Task: estimate the r2SCAN result for RuCu (11-20) (space group P-6m2, #187) (3.9-Å-thick slab).
Answer: density of states within about 0.2 eV of the Fermi level 1.504 states/eV per atom

Q: What does HISS give for δ′-dititanium nitride (101) (space group I41/amd, #141) (14.9-Å-thick slab)?
A: The density of states within about 0.2 eV of the Fermi level is 0.401 states/eV per atom.

Q: What does r2SCAN+D3(BJ) give for Ti2NbSn (110) (space group Ama2, #40) (10.7-Å-thick slab)?
A: The density of states within about 0.2 eV of the Fermi level is 1.212 states/eV per atom.

Q: What does HISS+SOC give for a 2D sheet of V3Te2 (space group I4/mmm, #139) (2-layer stack)?
A: The density of states within about 0.2 eV of the Fermi level is 0.382 states/eV per atom.

Task: estimate the PBEsol result for Sr2PdIn2Sn4 (101) (space group I4/mmm, #139) (17.0-Å-thick slab).
Answer: density of states within about 0.2 eV of the Fermi level 0.529 states/eV per atom

Task: estimate the LDA result for a (11-20) film of TiAuAl (about 9 Å thick).
Answer: density of states within about 0.2 eV of the Fermi level 0.962 states/eV per atom

Q: What does r2SCAN give for LaZnRhGe2 (100) (space group I-4m2, #119) (8.3-Å-thick slab)?
A: The density of states within about 0.2 eV of the Fermi level is 0.530 states/eV per atom.

Q: What does HISS give for Ni3Sn2 (10-11) (space group R-3m, #166) (13.2-Å-thick slab)?
A: The density of states within about 0.2 eV of the Fermi level is 0.427 states/eV per atom.

Q: What does r2SCAN give for the (110) surface of Ti4RuCoCu2 (space group P4mm) (10.8 Å film) (remark: doubtful)?
A: The density of states within about 0.2 eV of the Fermi level is 0.775 states/eV per atom, the spin polarisation near the Fermi level is -1.16 % and the largest spin moment on one atom is 1.613 μB.

Task: estimate the r2SCAN+D3(BJ)-ATM+SOC result for V6Au (space group R-3).
Answer: density of states within about 0.2 eV of the Fermi level 0.901 states/eV per atom

Task: estimate the HISS result for YScAu2Ga2 (11-20) (space group P-3m1, #164) (8.8-Å-thick slab).
Answer: density of states within about 0.2 eV of the Fermi level 0.344 states/eV per atom

Task: estimate the HSE06 result for Y6GaSn2 (10-10) (space group P-62m, #189) (14.2-Å-thick slab).
Answer: density of states within about 0.2 eV of the Fermi level 0.926 states/eV per atom